Simulation summary

Within r²SCAN, RbHO (space group Cmc21) is found to have an atomic volume of 15.7 Å³ per atom.
Al₄BP₅ (space group R3m) was studied in LDA, where its enthalpy of formation equals -0.42 eV per atom.
Pb₃SnS₄ (space group C2/m) (+1.5% (001) biaxial strain) was studied in PBEsol (remark: without LO-TO splitting), where its highest Γ-point phonon frequency equals 228 cm-1.
LaTaO₄ (space group Cmc2₁) (+3% (100) biaxial strain) was studied in PBEsol, where its computed direct band gap equals 3.775 eV.